{"compound": "pristine aluminum (111) substrate", "system": "Cl atom (bonded to Al) of intact adsorbed AlCl3, coverage = 0.91/nm2", "method": "PBEsol ΔSCF on r2SCAN+rVV10 geometries", "remark": "not checked against measurements; a charge-transfer final state, so the main line may lie higher", "Cl 2p3/2 core-level shift (CLS) from Cl bound to Al in gas-phase AlCl3 after conversion to the vacuum scale by adding the adsorbate-free surface's work function [eV]": -3.35}
{"compound": "amorphous Al2O3 with 7.2 OH per nm²", "system": "isopropoxodimethylaluminium adsorbed on a full inhibitor layer of (dimethylamino)trimethylsilane (bound by SiMe3(NMe2) + H* → SiC3H9* + C2H7N; 2.7 per nm²), 1.11 nm² cell", "method": "HSE06-D3(BJ)//r2SCAN+rVV10", "remark": "not checked against measurements; one patch of a glass that a learned potential made; the slab has a lower form", "energy change on adsorption of the intact molecule (negative if bound) [eV]": -1.30}
{"compound": "Sb-doped Si (Fd-3m, 9.2×10²⁰ cm⁻³, 1.85 at.% substitutional Sb)", "system": "neutral dopants in a periodic supercell, undoped r2SCAN lattice parameters, without SOC", "method": "LAK on r2SCAN geometries", "remark": "not checked against measurements", "dopant scattering strength for electrons 0.14 eV from the band edge at scattering vector 1.09 Å⁻¹, as rms matrix element times cell volume [eV Å³]": 24}
{"compound": "dried non-crystalline SiO2 with strained, surface-exposed Si and free OH at an areal density of 1.4 nm⁻²", "system": "surface Si atom (bonded to 3 O, and to F of the adsorbate; 1.3 Å below the adsorbate-free surface's top heavy atom; one of 2 alike) beside reacted ClF3 (split into ClFO (with O from the slab, with no bond to the surface) and 2 × F (on Si)), coverage = 0.69/nm2", "method": "r2SCAN+rVV10", "remark": "one small patch, and a learned potential made the glass; the surface is metastable, as it has a lower form; other products may be lower", "shortest Si–O bond length [angstrom]": 1.62, "longest Si-O bond distance [angstrom]": 1.65, "length of the Si-F bond to the adsorbed species [angstrom]": 1.57}
{"compound": "am-HfO2 with a surface OH concentration of 6.7 per nm²", "system": "surface Hf atom (bonded to 6 O, and to N of the adsorbate; 1.4 Å below the adsorbate-free surface's top heavy atom) beside intact adsorbed Hf(NMe2)4, coverage = 0.84/nm2", "method": "r2SCAN on r2SCAN+rVV10 geometries", "remark": "one small patch, and a learned potential made the glass; at best metastable, as a reacted form is lower; a bond of the surface opens", "ground-state Bader charge of Hf [e]": 2.65, "net Bader charge of the core-ionized hafnium atom, core-hole charge included [e]": 2.77}
{"compound": "gaseous Cu(iPr-amd)", "system": "iPr-amd: N,N'-diisopropylacetamidinate", "method": "PBE0-D3(BJ)", "permanent dipole moment [D]": 0.06, "highest occupied molecular orbital energy [eV]": -5.20, "theoretical frontier orbital energy gap [eV]": 3.66, "zero-point vibrational energy (ZPVE) [kJ mol⁻¹]": 638.2, "standard entropy S° at 298 K [J/(mol K)]": 501}
{"compound": "NiSi", "space_group": "Pnma", "system": "randomly placed interstitial H atoms, 3.1 per 100 lattice sites, atoms at rest, averaged over directions", "method": "LDA + Kubo-Greenwood on PBEsol geometries", "remark": "not checked against measurements; the extrapolation to zero broadening is over 20% unsure; may be somewhat high, as the method gives the perfect crystal a resistivity too", "residual resistivity ρ0 [μΩ·cm]": 3.4, "residual resistivity per unit defect concentration [μΩ cm per % of sites]": 1.1}
{"compound": "amorphous InGaZnO4 capped with amorphous SiO2", "system": "In atom (bonded to 5 O at 2.00 to 2.34 Å; 3.4 Å from the defect's centre; 0.6 Å into the amorphous SiO2 from the interface) at an O vacancy (charge +2; 1.3 Å into the amorphous InGaZnO4 from the interface) in a stack", "method": "r2SCAN ΔSCF on HSE06 geometries", "remark": "atoms' shifts narrowly missed their lab check; one small model of the interface; includes a wider rearrangement of the stack; atoms move off their sites; not converged with the cell's size", "In 3d binding energy shift with respect to the same atom without the defect [eV]": 1.37}